Calculated properties

We ran DFT-HSE06 on SrIn2As2 (P63/mmc) and found that its volume is 28.5 Å³/atom.

We ran r²SCANh on triclinic Ca16La7BeSb8O48 (#1) and found that its calculated band gap is 1.49 eV.

We ran DFT-HSE06 on Li3Cu2AlSi2S8 (Pma2) and found that its volume is 18.9 Å³/atom.

We ran r²SCAN+U on monoclinic Fe5O8 (#12) and found that its largest atomic moment is 3.89 μB, its magnetisation is 0.33 T and its lead of parallel spins over the best other order is -262 meV per magnetic atom.